Q: What does PBE+D3 give for rock-salt SrS [Fm-3m, cubic]?
A: The hole effective mass (harmonic mean over directions) is 0.514 m_0.

Q: What does DFT-PBEsol give for GaAl4P2Sb3 [R3m] (-2.25% biaxial strain in the (10-10) plane)?
A: The volume is 24.7 Å³ per atom.

Task: estimate the HSEsol result for a sheet of In4TeS3.
Answer: computed direct band gap 2.695 eV

Q: What does DFT-PBEsol give for BaMgHfZrO6 [I-4, tetragonal]?
A: The E_form is -3.13 eV atom⁻¹.